Calculations on the orthorhombic Sr2Sn2Bi(1 1 0) surface [Cmmm] (13.1 Å film) with DFT (r2SCAN) yield a vacuum work function of 3.15 eV.

With DFT-PBEsol, we obtain for the tetragonal Zr4TaC4(1 0 0) surface [I4/m] (10.9 Å film) a DOS near E_F (about ±0.2 eV) of 0.482 states/eV per atom.

With PET-OMat-S (machine-learned potential), we obtain for triclinic CoPd2Ge8 [P-1] a volume of 18.3 Å3/atom.

Calculations on orthorhombic RuCo2Ni2Al5 [Amm2] with PET-OMat-S (machine-learned potential) yield a bulk modulus B_0 of 171 GPa.

Calculations on a free-standing 2D crystal of monoclinic SrGe2I6 [C2/m] (1 layer) with r2SCAN+rVV10 yield an E_vac − E_VBM of 6.32 eV.

With hybrid DFT (HSE06), we obtain for a neutral vacant Zn site (Va_{Zn}) (site 2 of 3) in monoclinic CdHg2Zn3Te6 [Cm] (36-atom cell) a calculated max. energy gap near E_F of 1.207 eV and a calculated energy gap between occupied and unoccupied states of 0.000 eV.

Calculations on a Pt substitutional on Ni (Pt_{Ni}) (site 1 of 2) in orthorhombic Ni2Si (dinickel silicide) [Pnma] (1 in 16) with SCAN (remark: doubtful: it includes the strain energy of another functional's geometry) yield an energy of substitution of -0.08 eV.

Calculations on NaAgGa2Te4 [I-4] with MACE-MPA-0 (machine-learned potential) (remark: doubtful: the cell and its end members may not have kept one structure) yield an alloy formation enthalpy from the I-42d parent compounds AgGaTe2 and NaGaTe2 of 19.82 meV atom⁻¹.

With DFT-PBEsol, we obtain for the cubic IrCo2Ga(1 1 0) surface [F-43m] (8.2 Å film) a γ_surf of 2.05 J m⁻².

With DFT-PBEsol, we obtain for a free-standing 2D crystal of CdClI an E_vac − E_VBM of 6.39 eV.

With DFT (r2SCAN), we obtain for rhombohedral Zr2Pt2GeSi [R3m] a shear modulus (VRH average) of 68.23 GPa, an aggregate Young's modulus Y (VRH) of 179.4 GPa, a c11 of 259.3 GPa, a c12 of 117.1 GPa, a c13 of 107.7 GPa and a c33 of 269.4 GPa.

Calculations on Zn substituting for In (next to 2 As and 2 Sb) in In3GaAs3Sb [Pm] (1 in 12) with DFT (r2SCAN) yield an energy of substitution of 0.37 eV.